HSE06 predicts that V_B in cubic BN (charge -2, spin 1/2, about C3v symmetry, nucleus: N with 4 B at 1.56 to 1.59 Å, 2.44 Å from the atom with the most spin, mean of 3 alike) has an isotropic ¹⁴N hfcc of 8.39 MHz, a dipolar hyperfine coupling T of ¹⁴N (A∥ = A_iso + 2T) of 2.55 MHz, a quadrupolar coupling constant CQ for nitrogen-14 of 0.09 MHz, a spin-up minus spin-down electron count in the atom's Voronoi cell of 0.040 electrons, a spin-up minus spin-down s occupation in the atom's PAW sphere of 0.003 electrons and a l = 1 component of the spin population in the atom's PAW sphere of 0.030 electrons.